Calculations on Cd2SeS (R3m) with r²SCAN+rVV10 yield a lattice thermal conductivity in its best direction at 300 K by the Boltzmann equation in r2SCAN of 6.01 W/(m K).